In₆Ga in C2/m, Cd_In defect (next to 2 Ga and 10 In), site fraction 1/24 / HSE06 hybrid DFT / density of states within about 0.4 eV of the Fermi energy 0.350 states/eV per atom
HfWZn₄ in F4̄3m, Zn_W× defect, 24-atom simulation cell / DFT-LDA / density of states within about 0.4 eV of the Fermi energy 0.444 states/eV per atom
Cu₃InSe₄(100) slab in I4̄2m, film thickness 5.6 Å / HSE06 hybrid DFT (remark: doubtful: it includes the strain energy of another functional's geometry) / surface energy 0.60 J m⁻²
Mg₃MnO₄ in I4/mmm / SevenNet-0 (machine-learned potential) (remark: not the ground state) / second-order elastic constant C44 82.21 GPa / Poisson's ratio (Hill) 0.273 / vL (polycrystal) 7.710 km/s / transverse elastic wave velocity in the polycrystal 4.307 km/s / θD from the mean sound velocity 658.8 K
TbAgTe₂ in P4̄2₁m / DFT-LDA (remark: not the ground state) / magnetization M 1.51 Bohr magnetons per atom
Pd₆Sn₂Si, (101̄0) surface slab, ~12 Å thick, indexed on the ordered crystal's axes, outermost Pd replaced by Ag / r2SCAN meta-GGA / E_vac − EF 4.41 eV
FeMn2CoNi8 in P-31m / PBEsol+DMFT / largest screened d-shell local moment in the paramagnetic phase 3.273 Bohr magnetons / maximum instantaneous local moment of a d shell 3.497 Bohr magnetons
La₂WN₄(001) slab in Fddd, film thickness 13.1 Å / DFT (PBEsol) / surface energy 0.98 J m⁻²